Relaxed structures from a DFT study of O on As's site at the coherent twin boundary on (111) in GaAs (F-43m); a rotation twin

They can include metastable forms, forms that only their symmetry keeps from distorting, and reference structures, such as a clean host or a free molecule. Many lattices were held, and may come from another functional. Learned potentials proposed many of the starting structures, and made any amorphous part.

A periodic cell with the fault and a point defect at one site (119 As, 120 Ga and 1 O atoms, charge +1), relaxed in r2SCAN:
240
Lattice="12.0318 -6.9465 0 0 13.8931 0 0 0 32.7749" pbc="T T T"
Ga 10.04 -3.479 0.011
Ga 6.001 3.467 0.011
Ga 2.004 10.438 0.011
As 6.022 -3.475 2.445
As 8.027 -0.001 2.445
As 10.019 3.472 2.445
As 8.014 6.945 2.445
As -0.001 6.957 2.444
As 4.01 6.957 2.444
As 12.03 -6.945 2.462
As 10.05 -3.485 2.485
As 4.011 0.002 2.462
As 2.005 3.477 2.462
As 5.991 3.461 2.485
As 2.005 10.451 2.485
Ga 8.026 -4.634 3.265
Ga 6.025 -1.16 3.253
Ga 10.034 -1.156 3.264
Ga 2.005 -1.115 3.312
Ga 0.035 2.298 3.313
Ga 3.975 2.298 3.312
Ga 8.016 2.312 3.264
Ga 12.029 2.325 3.264
Ga 2.005 5.802 3.253
Ga 6.008 5.79 3.264
Ga 10.017 5.786 3.253
Ga 4.013 9.272 3.264
As 6.026 -1.162 5.705
As 10.033 -1.154 5.721
As 8.019 2.311 5.721
As 12.028 2.323 5.721
As 2.005 5.802 5.705
As 6.01 5.792 5.721
As 10.017 5.785 5.705
As 4.015 9.269 5.721
As 8.024 9.258 5.722
As 2.006 -1.12 5.815
As 0.031 2.3 5.815
As 3.98 2.3 5.815
Ga 4.029 -2.311 6.538
Ga 8.03 -2.318 6.532
Ga 6.023 1.143 6.539
Ga 10.027 1.16 6.545
Ga 0.012 4.647 6.539
Ga 4 4.647 6.539
Ga 8.014 4.629 6.532
Ga 12.015 4.636 6.539
Ga 2.006 8.116 6.532
Ga 6.017 8.106 6.545
Ga 10.021 8.09 6.539
Ga 2.007 1.16 6.8
As 10.119 -5.812 8.999
As 8.036 -2.323 9.001
As 3.987 -2.226 8.999
As 5.925 1.135 8.999
O 2.007 1.16 9.02
As 10.027 1.159 9.011
As 0.066 4.565 8.999
As 3.946 4.564 8.999
As 8.008 4.623 9.001
As 2.006 8.121 9.001
As 6.017 8.104 9.011
As 0.026 11.669 8.999
Ga 2.007 -0.908 9.737
Ga 0.219 2.19 9.736
Ga 3.791 2.188 9.735
Ga 8.069 -4.64 9.83
Ga 6.032 -1.166 9.836
Ga 10.058 -1.194 9.83
Ga 7.974 2.307 9.83
Ga 2.006 5.807 9.836
Ga 5.984 5.752 9.83
Ga 10.012 5.78 9.837
Ga 0.017 9.308 9.83
Ga 3.996 9.307 9.83
As 2.007 -1.089 12.208
As 0.061 2.28 12.207
As 3.952 2.28 12.206
As 6.019 -1.159 12.283
As 10.04 -1.161 12.272
As 8.015 2.305 12.272
As 12.029 2.327 12.272
As 2.006 5.79 12.283
As 6.005 5.786 12.272
As 10.026 5.787 12.283
As 4.016 9.273 12.272
As 8.03 9.252 12.272
Ga 10.055 -3.49 13.04
Ga 5.989 3.456 13.04
Ga 2.006 10.45 13.04
Ga 6.025 -3.472 13.099
Ga 0.001 -0.001 13.104
Ga 4.011 0 13.104
Ga 8.025 -0.01 13.099
Ga 2.007 3.472 13.104
Ga 10.019 3.474 13.099
Ga 8.019 6.937 13.099
Ga 0.007 6.952 13.099
Ga 4.005 6.952 13.099
As 6.022 -3.478 15.548
As 10.049 -3.488 15.508
As 8.027 -0.005 15.548
As 5.995 3.458 15.508
As 10.022 3.469 15.548
As 8.017 6.941 15.548
As 0.001 6.951 15.548
As 4.011 6.95 15.548
As 2.006 10.443 15.508
As 0.002 -0.001 15.55
As 4.01 -0.001 15.55
As 2.006 3.47 15.55
Ga 8.038 -2.327 16.35
Ga 8.005 4.619 16.35
Ga 4.013 -2.318 16.364
Ga 2.006 1.156 16.374
Ga 6.018 1.154 16.364
Ga 10.027 1.156 16.374
Ga 0.001 4.63 16.364
Ga 4.011 4.63 16.364
Ga 2.006 8.121 16.35
Ga 6.016 8.102 16.374
Ga 10.026 8.101 16.364
Ga -0.001 11.575 16.364
As 8.031 -2.323 18.809
As 2.006 1.155 18.825
As 6.017 1.156 18.818
As 10.027 1.155 18.825
As 0 4.628 18.818
As 4.012 4.628 18.818
As 8.013 4.623 18.809
As 2.006 8.112 18.809
As 6.016 8.102 18.826
As 10.027 8.102 18.818
As 0.001 11.574 18.818
As 4.011 11.574 18.818
Ga 6.021 -1.164 19.631
Ga 10.027 -1.161 19.643
Ga -0.001 2.313 19.643
Ga 4.011 2.313 19.643
Ga 8.02 2.312 19.643
Ga 2.005 5.792 19.631
Ga 6.015 5.785 19.643
Ga 10.022 5.783 19.631
Ga 0 9.26 19.643
Ga 4.01 9.26 19.643
Ga 8.022 9.259 19.643
Ga 2.006 12.732 19.643
As 6.018 -1.162 22.089
As 10.027 -1.161 22.097
As 0 2.313 22.097
As 4.011 2.313 22.097
As 8.02 2.313 22.097
As 2.005 5.789 22.089
As 6.015 5.786 22.097
As 10.024 5.785 22.089
As 0 9.26 22.097
As 4.01 9.26 22.097
As 8.022 9.259 22.097
As 2.005 12.733 22.097
Ga 10.026 -3.476 22.923
Ga 4.013 -0.004 22.92
Ga 8.02 -0.003 22.921
Ga 2.005 3.473 22.92
Ga 6.015 3.471 22.923
Ga 10.025 3.471 22.921
Ga 0.001 6.944 22.921
Ga 4.009 6.944 22.921
Ga 8.021 6.943 22.921
Ga 12.029 6.942 22.92
Ga 2.005 10.417 22.923
Ga 6.016 10.418 22.921
As 6.016 -3.474 25.393
As 10.027 -3.475 25.393
As 4.013 -0.002 25.392
As 8.021 -0.002 25.393
As 2.005 3.475 25.393
As 6.015 3.472 25.393
As 10.025 3.473 25.393
As 0 6.946 25.393
As 4.009 6.946 25.393
As 8.021 6.945 25.393
As 12.03 6.944 25.392
As 2.005 10.419 25.393
Ga 8.022 -4.632 26.213
Ga 2.005 -1.158 26.212
Ga 6.018 -1.159 26.218
Ga 10.027 -1.159 26.213
Ga 0.001 2.314 26.212
Ga 4.01 2.314 26.212
Ga 8.02 2.314 26.213
Ga 2.005 5.79 26.218
Ga 6.015 5.787 26.213
Ga 10.025 5.787 26.218
Ga 0 9.262 26.213
Ga 4.011 9.262 26.213
As 8.022 -4.632 28.671
As 2.004 -1.157 28.671
As 6.018 -1.159 28.678
As 10.028 -1.158 28.671
As -0.001 2.316 28.671
As 4.009 2.316 28.671
As 8.019 2.315 28.671
As 2.004 5.793 28.678
As 6.013 5.788 28.671
As 10.022 5.787 28.678
As -0.001 9.265 28.671
As 4.01 9.265 28.671
Ga 10.027 -5.788 29.491
Ga 4.009 -2.313 29.491
Ga 8.027 -2.318 29.494
Ga 2.005 1.158 29.487
Ga 6.014 1.158 29.491
Ga 10.026 1.159 29.484
Ga 0 4.63 29.491
Ga 4.009 4.631 29.49
Ga 8.014 4.628 29.494
Ga 2.005 8.112 29.494
Ga 6.015 8.105 29.484
Ga 0 11.58 29.491
As 2.004 1.159 31.949
As 10.025 1.16 31.942
As 6.015 8.106 31.942
As 10.026 -5.789 31.954
As 4.011 -2.312 31.954
As 8.032 -2.321 31.958
As 6.014 1.157 31.954
As 0.001 4.633 31.954
As 4.007 4.633 31.954
As 8.008 4.626 31.958
As 12.029 4.635 31.954
As 2.004 8.12 31.958
Ga 6.019 -3.473 32.761
Ga 0.002 0.004 32.768
Ga 4.007 0.004 32.768
Ga 8.024 -0.001 32.761
Ga 2.005 3.472 32.768
Ga 10.021 3.473 32.761
Ga 8.017 6.946 32.761
Ga 0 6.953 32.761
Ga 4.009 6.953 32.761

A periodic cell with the fault and a point defect at one site (119 As, 120 Ga and 1 O atoms, charge +1), relaxed in r2SCAN:
240
Lattice="12.0318 -6.9465 0 0 13.8931 0 0 0 32.7749" pbc="T T T"
As 0 0 2.45
As 4.012 -0.001 2.449
As 8.023 0 2.45
As 2.005 3.475 2.449
As 6.019 3.475 2.449
As 4.012 6.948 2.45
As 6.017 -3.465 2.455
As 10.034 -3.477 2.455
As 10.021 3.47 2.455
As 0.008 6.944 2.455
As 8.016 6.944 2.455
As 2.006 10.428 2.455
Ga 4.012 2.316 3.248
Ga 8.022 -4.63 3.262
Ga 10.03 -1.158 3.263
Ga 2.005 -1.148 3.276
Ga 6.019 -1.148 3.276
Ga 0.009 2.31 3.276
Ga 8.015 2.31 3.276
Ga 2.015 5.786 3.276
Ga 6.008 5.786 3.276
Ga 10.026 5.788 3.263
Ga 0.001 9.263 3.262
Ga 4.012 9.265 3.263
As 8.021 -4.63 5.72
As 10.027 -1.157 5.72
As 2.007 -1.141 5.744
As 6.014 -1.141 5.745
As 0.015 2.31 5.744
As 4.01 2.316 5.714
As 8.006 2.31 5.744
As 2.018 5.78 5.744
As 6.003 5.78 5.744
As 10.026 5.789 5.72
As 0 9.263 5.72
As 4.011 9.263 5.72
Ga 10.028 -5.788 6.539
Ga 4.011 -2.316 6.543
Ga 8.021 -2.313 6.54
Ga 10.025 1.159 6.54
Ga -0.001 4.632 6.543
Ga 8.022 4.632 6.543
Ga 2.006 8.104 6.539
Ga 6.015 8.104 6.539
Ga 0.001 11.58 6.539
Ga 2.036 1.177 6.586
Ga 5.985 1.177 6.586
Ga 4.011 4.596 6.586
As 4.009 -2.312 9.013
As 8.022 -2.315 9.012
As 10.026 1.156 9.012
As 0.001 4.63 9.013
As 8.018 4.63 9.013
As 12.028 4.632 9.011
As 2.005 8.107 9.012
As 6.013 8.107 9.012
As 10.024 8.102 9.011
As 2.042 1.18 9.101
As 5.975 1.181 9.101
As 4.009 4.587 9.101
Ga 8.019 -4.631 9.83
Ga 12.024 -4.633 9.825
Ga 6.019 -1.16 9.826
Ga 10.028 -1.16 9.825
Ga 8.024 2.313 9.825
Ga 12.03 2.316 9.83
Ga 2.003 5.795 9.825
Ga 6.014 5.794 9.825
Ga 10.022 5.787 9.824
Ga 4.009 9.266 9.825
Ga 1.999 12.733 9.825
Ga 4.007 2.316 10.104
As 8.019 -4.631 12.283
As 10.035 -1.163 12.277
As 2.032 -1.075 12.271
As 5.984 -1.074 12.271
As 0.084 2.3 12.271
O 4.003 2.318 12.276
As 7.933 2.3 12.271
As 12.03 2.316 12.283
As 2.06 5.722 12.271
As 5.957 5.723 12.271
As 10.014 5.783 12.277
As 4.009 9.275 12.277
Ga 4.007 0.245 13.01
Ga 2.213 3.351 13.01
Ga 5.806 3.354 13.012
Ga 10.068 -3.479 13.103
Ga 5.997 -3.432 13.104
Ga 8.028 -0.005 13.101
Ga 9.981 3.467 13.104
Ga 0.025 6.912 13.104
Ga 7.992 6.912 13.104
Ga 12.02 6.942 13.101
Ga 4.008 6.957 13.101
Ga 2.02 10.461 13.103
As 6.019 -3.463 15.547
As 10.032 -3.483 15.547
As 4.009 0.07 15.482
As 2.064 3.438 15.482
As 5.954 3.438 15.483
As 10.019 3.464 15.547
As 0.01 6.945 15.547
As 8.008 6.945 15.547
As 1.999 10.43 15.547
As 12.03 -6.947 15.551
As 8.02 0 15.551
As 4.009 6.947 15.551
Ga 4.009 -2.286 16.314
Ga 0.024 4.616 16.314
Ga 7.994 4.616 16.314
Ga 8.028 -2.312 16.372
Ga 10.026 1.148 16.372
Ga 2.003 1.157 16.378
Ga 6.015 1.157 16.378
Ga 4.009 4.632 16.378
Ga 12.023 4.634 16.372
Ga 2.011 8.109 16.373
Ga 6.007 8.109 16.372
Ga 10.024 8.095 16.372
As 4.01 -2.291 18.782
As 8.026 -2.318 18.821
As 2.006 1.157 18.824
As 6.014 1.157 18.824
As 10.031 1.153 18.821
As 0.022 4.617 18.782
As 4.01 4.628 18.824
As 7.999 4.617 18.782
As 12.026 4.628 18.821
As 2.006 8.108 18.822
As 6.015 8.109 18.821
As 10.022 8.099 18.821
Ga 12.03 -4.634 19.638
Ga 6.017 -1.16 19.638
Ga 10.043 -1.169 19.624
Ga 4.01 2.314 19.648
Ga 8.022 2.313 19.638
Ga 2.005 5.789 19.638
Ga 6.015 5.789 19.638
Ga 10.01 5.778 19.624
Ga 0 9.261 19.645
Ga 4.01 9.28 19.624
Ga 8.021 9.261 19.645
Ga 2.003 12.733 19.638
As 6.016 -1.16 22.09
As 10.036 -1.165 22.081
As 0.001 2.314 22.09
As 4.012 2.313 22.097
As 8.022 2.314 22.09
As 2.006 5.786 22.09
As 6.018 5.786 22.09
As 10.019 5.782 22.081
As 0.001 9.26 22.096
As 4.012 9.27 22.081
As 8.022 9.26 22.096
As 2.007 12.733 22.09
Ga 6.017 -3.475 22.92
Ga 10.028 -3.476 22.92
Ga 4.011 -0.003 22.921
Ga 8.027 -0.005 22.908
Ga 2.006 3.471 22.922
Ga 6.017 3.471 22.921
Ga 10.027 3.471 22.92
Ga 0.002 6.944 22.92
Ga 4.011 6.95 22.909
Ga 8.021 6.944 22.92
Ga 12.028 6.941 22.908
Ga 2.006 10.418 22.92
As 6.018 -3.475 25.389
As 10.029 -3.475 25.389
As 4.013 -0.003 25.39
As 8.025 -0.003 25.381
As 2.007 3.472 25.39
As 6.019 3.472 25.39
As 10.029 3.472 25.389
As 0.002 6.944 25.389
As 4.013 6.947 25.381
As 8.024 6.944 25.389
As 2.008 10.418 25.389
As 0 13.89 25.381
Ga 8.024 -4.633 26.211
Ga 2.006 -1.159 26.21
Ga 6.021 -1.159 26.21
Ga 10.029 -1.159 26.211
Ga 0.002 2.312 26.21
Ga 4.013 2.314 26.211
Ga 8.025 2.312 26.21
Ga 2.009 5.789 26.21
Ga 6.017 5.789 26.21
Ga 10.029 5.787 26.211
Ga 0.003 9.261 26.211
Ga 4.013 9.26 26.211
As 8.023 -4.632 28.667
As 2.006 -1.159 28.666
As 6.02 -1.159 28.666
As 10.028 -1.159 28.667
As 0.001 2.313 28.667
As 4.013 2.314 28.667
As 8.024 2.313 28.667
As 2.008 5.789 28.667
As 6.017 5.789 28.667
As 10.029 5.788 28.667
As 0.002 9.261 28.667
As 4.013 9.261 28.667
Ga 10.028 -5.79 29.488
Ga 4.013 -2.316 29.483
Ga 8.025 -2.317 29.488
Ga 2.008 1.157 29.485
Ga 6.019 1.157 29.485
Ga 10.03 1.156 29.488
Ga 0.003 4.63 29.483
Ga 4.013 4.63 29.485
Ga 8.023 4.63 29.483
Ga 2.008 8.105 29.488
Ga 6.018 8.105 29.488
Ga 0.001 11.576 29.488
As 4.012 -2.315 31.944
As 8.025 -2.316 31.948
As 2.007 1.158 31.945
As 6.018 1.158 31.945
As 10.03 1.156 31.948
As 0.002 4.631 31.944
As 4.012 4.631 31.945
As 8.023 4.631 31.944
As 2.008 8.107 31.948
As 6.017 8.107 31.948
As 10.026 8.103 31.948
As -0.001 11.577 31.948
Ga 6.018 -3.469 32.767
Ga 10.032 -3.475 32.767
Ga 0.002 0 32.763
Ga 4.013 -0.001 32.761
Ga 8.023 0 32.763
Ga 2.007 3.474 32.761
Ga 6.019 3.474 32.761
Ga 10.025 3.471 32.767
Ga 0.006 6.945 32.767
Ga 4.013 6.947 32.763
Ga 8.019 6.945 32.767
Ga 2.007 10.424 32.767

A periodic cell with the fault and a point defect at one site (119 As, 120 Ga and 1 O atoms, charge +1), relaxed in r2SCAN:
240
Lattice="12.0318 -6.9465 0 0 13.8931 0 0 0 32.7749" pbc="T T T"
Ga 0.001 13.891 0.254
As 10.056 -3.556 2.431
As 6.005 -3.467 2.436
As 3.92 0.014 2.432
As 8.02 0 2.446
As 1.975 3.389 2.431
As 6.027 3.479 2.436
As 10.084 3.542 2.431
As 0 6.933 2.436
As 4.012 6.946 2.446
As 8.111 6.96 2.431
As 1.949 10.487 2.431
O -0.001 13.883 2.451
Ga 0 2.075 3.18
Ga 10.246 5.912 3.174
Ga 1.787 12.858 3.174
Ga 8.012 -4.627 3.258
Ga 5.97 -1.151 3.264
Ga 10.043 -1.199 3.264
Ga 4.021 2.32 3.258
Ga 8.05 2.352 3.264
Ga 1.989 5.747 3.264
Ga 6.063 5.795 3.264
Ga 0.001 9.251 3.257
Ga 3.983 9.297 3.264
As 1.945 -1.123 5.644
As 0 2.246 5.648
As 10.087 5.823 5.644
As 8.022 -4.632 5.706
As 10.021 -1.169 5.706
As 6.009 -1.148 5.706
As 4.01 2.315 5.707
As 8.033 2.316 5.706
As 2.011 5.778 5.706
As 6.023 5.798 5.706
As 0 9.263 5.706
As 3.999 9.263 5.706
Ga 10.025 -5.789 6.546
Ga 3.985 -2.301 6.478
Ga 8.012 -2.321 6.535
Ga 2.008 1.158 6.546
Ga 6.016 1.168 6.535
Ga 10.037 1.153 6.535
Ga 0 4.602 6.48
Ga 4.02 4.625 6.535
Ga 8.047 4.646 6.479
Ga 1.996 8.1 6.535
Ga 6.017 8.115 6.535
Ga 0 11.577 6.546
As 10.026 -5.789 9.005
As 3.99 -2.304 8.96
As 8.014 -2.315 8.997
As 2.006 1.158 9.005
As 6.02 1.163 8.997
As 10.029 1.151 8.997
As 0 4.608 8.961
As 4.018 4.631 8.997
As 8.041 4.642 8.96
As 2.002 8.098 8.997
As 6.012 8.11 8.997
As 0 11.577 9.005
Ga 8.016 -4.629 9.823
Ga 2.002 -1.157 9.827
Ga 6.003 -1.157 9.808
Ga 10.031 -1.17 9.808
Ga -0.001 2.312 9.827
Ga 4.014 2.317 9.824
Ga 8.028 2.325 9.808
Ga 2 5.777 9.808
Ga 6.028 5.79 9.808
Ga 10.028 5.79 9.827
Ga -0.001 9.257 9.824
Ga 4.002 9.272 9.808
As 8.021 -4.631 12.275
As 2.006 -1.158 12.277
As 6.01 -1.159 12.263
As 10.031 -1.162 12.263
As 0 2.316 12.277
As 4.011 2.316 12.275
As 8.023 2.321 12.263
As 2.001 5.785 12.263
As 6.022 5.787 12.263
As 10.026 5.789 12.277
As 0 9.262 12.275
As 4.009 9.268 12.263
Ga 6.014 -3.473 13.092
Ga 10.025 -3.473 13.096
Ga 0 0 13.096
Ga 4.011 0 13.096
Ga 8.021 0 13.077
Ga 2.006 3.474 13.096
Ga 6.017 3.474 13.092
Ga 10.026 3.472 13.096
Ga 0 6.944 13.092
Ga 4.01 6.946 13.077
Ga 8.02 6.947 13.096
Ga 2.005 10.419 13.096
As 6.015 -3.473 15.548
As 8.021 0 15.538
As 6.017 3.474 15.548
As 0 6.946 15.548
As 4.011 6.947 15.538
As 10.026 -3.472 15.551
As 0 0 15.551
As 4.012 0 15.551
As 2.006 3.474 15.551
As 10.026 3.473 15.551
As 8.021 6.947 15.551
As 2.006 10.419 15.551
Ga 10.026 -5.789 16.37
Ga 4.011 -2.316 16.371
Ga 8.02 -2.313 16.368
Ga 2.006 1.158 16.371
Ga 6.018 1.157 16.368
Ga 10.025 1.156 16.368
Ga 0 4.631 16.371
Ga 4.011 4.633 16.368
Ga 8.021 4.631 16.371
Ga 2.007 8.103 16.368
Ga 6.013 8.104 16.368
Ga 0 11.577 16.37
As 10.027 -5.788 18.828
As 4.011 -2.315 18.828
As 8.021 -2.313 18.827
As 2.006 1.158 18.828
As 6.018 1.158 18.827
As 10.025 1.157 18.827
As 0 4.632 18.828
As 4.011 4.633 18.827
As 8.021 4.631 18.828
As 2.007 8.104 18.827
As 6.015 8.104 18.827
As 0 11.578 18.828
Ga 8.02 -4.63 19.644
Ga 2.006 -1.158 19.646
Ga 6.015 -1.158 19.649
Ga 10.027 -1.157 19.649
Ga 0 2.316 19.646
Ga 4.012 2.316 19.644
Ga 8.021 2.316 19.649
Ga 2.005 5.789 19.649
Ga 6.016 5.789 19.649
Ga 10.026 5.789 19.646
Ga 0 9.262 19.644
Ga 4.011 9.263 19.649
As 8.023 -4.631 22.103
As 2.006 -1.157 22.104
As 6.016 -1.159 22.108
As 10.029 -1.157 22.108
As 0.001 2.317 22.104
As 4.01 2.316 22.103
As 8.02 2.318 22.108
As 2.004 5.79 22.108
As 6.017 5.788 22.108
As 10.027 5.79 22.104
As 0.001 9.264 22.103
As 4.012 9.264 22.108
Ga 6.021 -3.475 22.933
Ga 10.027 -3.474 22.928
Ga 0 0.001 22.923
Ga 4.01 0.001 22.928
Ga 8.021 0.001 22.926
Ga 2.006 3.473 22.928
Ga 6.011 3.471 22.934
Ga 10.028 3.475 22.928
Ga 4.011 6.947 22.926
Ga 8.022 6.948 22.929
Ga 0 6.953 22.933
Ga 2.004 10.421 22.928
As 6.028 -3.479 25.411
As 10.029 -3.472 25.405
As 0.001 0.001 25.399
As 4.011 -0.001 25.405
As 8.022 0.001 25.399
As 2.004 3.474 25.405
As 6.006 3.468 25.411
As 10.027 3.476 25.405
As 4.012 6.948 25.399
As 8.023 6.946 25.405
As 0.001 6.96 25.411
As 2.007 10.423 25.405
Ga 8.037 -4.638 26.24
Ga 2.004 -1.155 26.219
Ga 6.019 -1.159 26.217
Ga 10.029 -1.153 26.216
Ga 0.001 2.314 26.219
Ga 3.998 2.309 26.24
Ga 8.019 2.316 26.217
Ga 2.006 5.793 26.217
Ga 6.015 5.787 26.217
Ga 10.031 5.792 26.219
Ga 0.001 9.279 26.239
Ga 4.015 9.263 26.217
As 8.046 -4.644 28.711
As 2.007 -1.158 28.684
As 6.02 -1.16 28.674
As 10.029 -1.153 28.674
As 0.001 2.317 28.685
As 3.988 2.302 28.712
As 8.018 2.315 28.674
As 2.005 5.794 28.674
As 6.014 5.786 28.675
As 10.026 5.789 28.685
As 0.001 9.29 28.711
As 4.016 9.262 28.674
Ga 10.064 -5.809 29.533
Ga 4.017 -2.317 29.489
Ga 8.028 -2.315 29.49
Ga 1.97 1.137 29.533
Ga 6.014 1.155 29.49
Ga 10.026 1.163 29.49
Ga 0.001 4.637 29.489
Ga 4.007 4.631 29.49
Ga 8.018 4.629 29.489
Ga 2.009 8.11 29.49
Ga 6.02 8.101 29.49
Ga 0.001 11.62 29.532
As 4.009 -2.314 31.946
As 8.021 -2.314 31.948
As 6.018 1.158 31.948
As 10.026 1.156 31.948
As 0.001 4.629 31.945
As 4.012 4.632 31.948
As 8.024 4.633 31.946
As 2.007 8.103 31.948
As 6.015 8.105 31.948
As 10.064 -5.81 32.034
As 1.969 1.136 32.035
As 0.001 11.618 32.033
Ga 6.014 -3.471 32.756
Ga 10.024 -3.47 32.758
Ga 4.016 0.002 32.76
Ga 8.022 0 32.767
Ga 2.01 3.476 32.759
Ga 6.02 3.475 32.756
Ga 10.027 3.468 32.759
Ga 0.001 6.944 32.756
Ga 4.012 6.947 32.767
Ga 8.018 6.949 32.759
Ga 2.007 10.415 32.759
